Computed values

| compound | symmetry | case | method | remark | result |
|---|---|---|---|---|---|
| BaNiO₂ | Cmcm | - | a photovoltaic cell's simulation (drift-diffusion, with HSE06's gap and AMSET on r2SCAN+U's bands) | - | PV cell efficiency (lamp illumination) 0.741 %; fill factor under lamp illumination 77 %; short-circuit photocurrent normalised to incident optical power from the lamp 7 mA/W; open-circuit photovoltage under lamp light 1.47 V |
| K₂SiAs₂ | Ibam | light: lamp, lifetime: 1, gap: HSE06, bands: semilocal, electron mobility: 500, hole mobility: 500 | a photovoltaic cell's simulation (drift-diffusion from r2SCAN and HSE06, with an input set by hand) | with an input set by hand | PV cell efficiency (lamp illumination) 7.57 %; open-circuit photovoltage under lamp light 0.61 V; short-circuit photocurrent normalised to incident optical power from the lamp 171 mA/W; fill factor under lamp illumination 73 % |